PBEsol at r²SCAN's lattice run on wurtzite aluminium nitride, Be_Al-H_i associate, charge state 0, C_3v symmetry finished: length of the defect's H-N bond = 1.028 angstrom, H···N distance from the defect H atom to the nearest acceptor it points toward = 2.424 angstrom, mean Be–N distance (defect Be to 3 N neighbours) = 1.715 angstrom